Simulation summary

KRbSeBr₆ [I4̄m2] by PBE → energy of mixing from K2SeBr6 and Rb2SeBr6 in the Fm-3m structure 0.580 meV/atom